{"compound": "Ti6Ni7", "space_group": "R-3m", "method": "r²SCAN", "lattice constant a [Å]": 4.755, "lattice constant c [Å]": 25.84}
{"compound": "Bi₂SbSe₃", "space_group": "P3̄m1, No. 164", "method": "r2SCAN+D3(BJ)", "lattice constant a [Å]": 4.173, "lattice constant c [Å]": 23.39}
{"compound": "Ta₅Se₈", "space_group": "C2/m, No. 12", "system": "Cl_Se defect (site 1 of 3), 1 of 16 replaced", "method": "r²SCAN", "lattice constant a [Å]": 12.24, "lattice constant b [Å]": 7.302, "lattice constant c [Å]": 8.620, "mean distance from the doped site to its 4 nearest neighbours [Å]": 2.814, "change in volume per atom [%]": 0.089}
{"compound": "InSb₂O₄Br", "space_group": "P4/mmm, No. 123", "system": "Se_Br defect, 1 of 4 replaced", "method": "r²SCAN", "lattice constant a [Å]": 3.731, "lattice constant c [Å]": 8.916, "mean distance from the doped site to its 20 nearest neighbours [Å]": 3.531, "change in volume per atom [%]": -2.043}
{"compound": "Si₆GeSn₅", "space_group": "Cm, No. 8", "method": "r²SCAN", "lattice constant a [Å]": 11.63, "lattice constant b [Å]": 4.142, "lattice constant c [Å]": 13.93}
{"compound": "Rh₂PtIn", "space_group": "P4/mmm, No. 123", "system": "Zn_In defect, 1 of 8 replaced", "method": "r²SCAN", "lattice constant a [Å]": 4.011, "lattice constant c [Å]": 3.799, "mean distance from the doped site to its 12 nearest neighbours [Å]": 2.739, "change in volume per atom [%]": -1.085}
{"compound": "Cs3Li3As2", "space_group": "R-3m", "system": "Zn substituting for Li, 1 in 12", "method": "PBEsol", "lattice constant a [Å]": 6.433, "lattice constant c [Å]": 22.33, "mean distance from the doped site to its 2 nearest neighbours [Å]": 2.334, "change in volume per atom [%]": 0.280}
{"compound": "Hf₂TiMoSi₂", "space_group": "P2₁/m, No. 11", "method": "r²SCAN", "lattice constant a [Å]": 6.927, "lattice constant b [Å]": 3.536, "lattice constant c [Å]": 8.217, "density [g/cm³]": 9.192, "mean distance to the nearest neighbour [Å]": 2.603, "β of the conventional cell [°]": 90.23}